[r2SCAN meta-GGA] Fe4Zr2HfAs4 (Pm): cell volume per atom = 16.8 Å³ per atom